Calculated properties

1. Rh2TiSi(1 0 0) surface (space group No. 139), 3.9 Å film: PBEsol work function 4.22 eV
2. Mo3BaTe3(0001) surface (space group No. 176), 11.4 Å film: r²SCAN+D3(BJ) work function 3.27 eV
3. Ir2Si(0 0 1) surface (space group No. 62), 11.5 Å film: PBEsol work function 5.09 eV
4. ZnRhIrSi(1 1 0) surface (space group No. 216), 6.3 Å film: PBEsol work function 5.08 eV